According to DFT-r2SCAN, LaMgGa<sub>4</sub> (space group P6/mmm, No. 191) has an atomic volume of 20.4 Å3/atom. At the DFT-r2SCAN level, Fe2Cu3Ge (space group P63/mmc) shows an atomic volume of 12.5 Å3/atom. At the DFT-PBEsol level, AgLiCdSiSe<sub>4</sub> (space group I-4, No. 82) shows an atomic volume of 24.2 Å3/atom. According to BEEF-vdW, TiMnCoSn (space group F-43m) has an atomic volume of 14.1 Å3/atom. According to r²SCAN+D3(BJ), Sb<sub>4</sub>S<sub>3</sub> (space group R-3m, No. 166) has an atomic volume of 26.2 Å3/atom. At the MACE-MPA-0 (machine-learned potential) level, Sm<sub>6</sub>O<sub>6</sub>TeS<sub>2</sub> (space group P-31m, No. 162) shows an atomic volume of 18.9 Å3/atom. According to BEEF-vdW, La<sub>4</sub>Ag<sub>3</sub>Au (space group P4/mmm, No. 123) (pressure: 1 GPa) has an atomic volume of 28.0 Å3/atom. At the MACE-MPA-0 (machine-learned potential) level, Ba4PtAu (space group C2/m) shows an atomic volume of 49.3 Å3/atom.